Calculations on Rb2CdTiO4 in I-4 with r²SCAN yield an arithmetic mean of the Voigt and Reuss shear moduli of 14.69 GPa, a Hill Young's modulus EH of 39.96 GPa, a C11 of 102.8 GPa, a C12 of 32.08 GPa and a C13 of 43.21 GPa.